{"compound": "SrZnIn", "space_group": "P6₃/mmc, hexagonal", "method": "r²SCAN", "E_f [eV per atom]": -0.42}
{"compound": "YInGeS₄", "space_group": "P2₁, monoclinic", "method": "r2SCAN+rVV10", "E_f [eV per atom]": -1.12}
{"compound": "MgAg₈Sn₂", "space_group": "Immm, orthorhombic", "method": "r²SCAN", "E_f [eV per atom]": 0.01}
{"compound": "K2NaPu3O12", "space_group": "R-3m", "method": "r²SCAN", "E_f [eV per atom]": -2.33}